Crystal; Symmetry; Method; B0 [GPa]
Cr12GaSn2; I4/m; MACE-MPA-0 (machine-learned potential); 166
TaTiWMo5; P42/mmc; EAM (force field); 245
HfTa3C2As2; P3m1; PET-OMat-S (machine-learned potential); 202
FeIr8; I4/mmm; PBEsol; 355
Mg4Pt4ZnIn3; P-43m; PBEsol; 91
CoPt2Ni; Pmm2; PET-OMat-S (machine-learned potential); 199
Sc3Au2Cu; P-3m1; PET-OMAD-S (machine-learned potential); 103
ScPdGa; P-62m; PBEsol; 121
FePtNi2; Pm; MACE-MPA-0 (machine-learned potential); 204
Co3PdNi3; I4mm; EAM (force field); 170
Sc6Bi3TeS2; C2/m; r2SCAN; 74
TiAgCuAl; P4mm; EAM (force field); 102
MgZnAg4Si2S8; Amm2; PET-MAD-S 1.6 (machine-learned potential); 61
AuPd2InSn2; P-3m1; PET-MAD-S 1.6 (machine-learned potential); 80
InGaAl8As4Sb6; Pm; PBEsol; 57
AgIn4; I4/mmm; PBEsol; 52